Co5 Pd2 in C2/m
functional: PBEsol+DMFT
largest lasting moment of a d shell in the paramagnet: 1.256 μB
largest instantaneous moment of a d shell: 1.764 μB
mass enhancement of the quasiparticles: 3.409